DFT results

With GGA-PBE, we obtain for R-Nb2O5 (space group C2/m) an angle between the a and c axes of the conventional cell of 90.67 deg.